At the PET-MAD-S 1.6 (machine-learned potential) level, ordered Ti₁.₅Hf₀.₅In [P4/mmm] shows a heat of formation of -0.14 eV/atom.
At the PET-MAD-S 1.6 (machine-learned potential) level, Y₅LaN₆ [C2/m] shows a heat of formation of -1.92 eV/atom.
According to r2SCAN, Sc3Se2Te2 [C2/m] has a heat of formation of -1.70 eV/atom.
According to PBEsol, Ta₃W₅ [I4̄m2] has a heat of formation of -0.09 eV/atom.
At the PBEsol level, Sc₂TiPt₃ [Immm] shows a heat of formation of -1.12 eV/atom.
At the r2SCAN level, ZrTiSb2 [R-3m] shows a heat of formation of -0.54 eV/atom.
At the SG4 level, Cs2HfCl6 [Fm-3m] shows a heat of formation of -2.00 eV/atom.
According to OFR2, ordered Cs₂MgPbAs₁.₅P₀.₅ [Fmm2] (remark: doubtful: it includes the strain energy of another functional's geometry) has a heat of formation of -0.45 eV/atom.
According to PET-OMAD-S (machine-learned potential), Ti₄C₂AsP [P6̄m2] has a heat of formation of -1.08 eV/atom.
At the r2SCAN level, Mg₂Ti₄CN [P3̄m1] shows a heat of formation of -0.80 eV/atom.
At the SCAN level, Ta₂Co [I4/mcm] (remark: doubtful: it includes the strain energy of another functional's geometry) shows a heat of formation of -0.21 eV/atom.
According to TM, zinc silicon phosphide [Cm] (remark: doubtful: the cell isn't fully relaxed) has a heat of formation of -0.22 eV/atom. Experimentally, ZnSiP2 (I-42d) has a formation enthalpy of -123.9 kJ/mol, or -0.321 eV/atom.